compound; space group; method; result
orthorhombic LuTiGe₄; Amm2, orthorhombic; PET-OMAD-S (machine-learned potential); "shear modulus (Hill average) 58.87 GPa; Young's modulus (Hill average) 146.0 GPa; Poisson's ratio (Hill average) 0.240; longitudinal speed of sound in a polycrystal 4.603 km/s; transverse speed of sound in a polycrystal 2.693 km/s; elastic Debye temperature 342.4 K"
monoclinic ScNbO₄ (scandium niobate); C2/m, monoclinic; PET-OMat-S+D3(BJ) (machine-learned potential); "shear modulus (Hill average) 49.56 GPa; Young's modulus (Hill average) 134.3 GPa; Poisson's ratio (Hill average) 0.355; longitudinal speed of sound in a polycrystal 7.423 km/s; transverse speed of sound in a polycrystal 3.523 km/s; elastic Debye temperature 489.7 K"
tetragonal Hf₅Co; P4/mmm, tetragonal; PET-OMat-S (machine-learned potential); "shear modulus (Hill average) 45.66 GPa; Young's modulus (Hill average) 119.7 GPa; elastic constant C11 186.1 GPa; elastic constant C12 61.18 GPa; elastic constant C13 81.95 GPa; elastic constant C33 133.3 GPa"
Ba3MgAg2; P4/mmm; PET-MAD-S 1.6 (machine-learned potential); "shear modulus (Hill average) 11.84 GPa; Young's modulus (Hill average) 30.61 GPa; elastic constant C11 37.50 GPa; elastic constant C12 17.02 GPa; elastic constant C13 19.50 GPa; elastic constant C33 34.45 GPa"
tetragonal Mg₂TaCu; I4/mmm, tetragonal; EAM (force field); "shear modulus (Hill average) 30.36 GPa; Young's modulus (Hill average) 80.32 GPa; elastic constant C11 122.7 GPa; elastic constant C12 43.88 GPa; elastic constant C13 64.74 GPa; elastic constant C33 89.92 GPa"
orthorhombic Ir₂CuAgAl₄; C222, orthorhombic; PET-OMat-S (machine-learned potential); "shear modulus (Hill average) 87.84 GPa; Young's modulus (Hill average) 224.6 GPa; Poisson's ratio (Hill average) 0.278; longitudinal speed of sound in a polycrystal 5.441 km/s; transverse speed of sound in a polycrystal 3.015 km/s; elastic Debye temperature 412.4 K"
orthorhombic ordered Sr₀.₅Ca₀.₅Cu₂Si₂; Cmmm, orthorhombic; PET-OMAD-S (machine-learned potential); "shear modulus (Hill average) 59.82 GPa; Young's modulus (Hill average) 146.3 GPa; highest zone-centre vibration of the computed cell 385.2 cm⁻¹; energy of mixing from SrCu2Si2 and CaCu2Si2 in the I4/mmm structure 4.518 meV/atom; Poisson's ratio (Hill average) 0.223; longitudinal speed of sound in a polycrystal 5.771 km/s"
monoclinic ordered Ga₀.₅Al₀.₅BN₂; Pm, monoclinic; PET-OMat-S (machine-learned potential); "shear modulus (Hill average) 171.8 GPa; Young's modulus (Hill average) 417.2 GPa; Poisson's ratio (Hill average) 0.215; Vickers hardness (empirical estimate) 25.93 GPa; longitudinal speed of sound in a polycrystal 10.46 km/s; transverse speed of sound in a polycrystal 6.304 km/s"
monoclinic Y₂C₃N₆; C2/m, monoclinic; DFT (PBEsol); "shear modulus (Hill average) 45.37 GPa; Young's modulus (Hill average) 119.5 GPa; Poisson's ratio (Hill average) 0.317; longitudinal speed of sound in a polycrystal 6.851 km/s; transverse speed of sound in a polycrystal 3.548 km/s"
TaNb2Sb3; I41md; MACE-MPA-0 (machine-learned potential); "shear modulus (Hill average) 68.87 GPa; Young's modulus (Hill average) 178.9 GPa; elastic constant C11 218.8 GPa; elastic constant C12 150.3 GPa; elastic constant C13 105.8 GPa; elastic constant C33 191.0 GPa"
orthorhombic Cs₂PdS₂; Immm, orthorhombic; PET-OMAD-S (machine-learned potential); "shear modulus (Hill average) 16.82 GPa; Young's modulus (Hill average) 43.32 GPa; Poisson's ratio (Hill average) 0.288; longitudinal speed of sound in a polycrystal 3.297 km/s; transverse speed of sound in a polycrystal 1.799 km/s; elastic Debye temperature 197.0 K"
monoclinic AlPSeS₂; C2/m, monoclinic; PET-OMAD-S+D3(BJ) (machine-learned potential); "shear modulus (Hill average) 10.93 GPa; Young's modulus (Hill average) 28.84 GPa; highest zone-centre vibration of the computed cell 482.3 cm⁻¹; energy of mixing from AlPSe3 and AlPS3 in the C2/m structure 29.54 meV/atom; Poisson's ratio (Hill average) 0.320"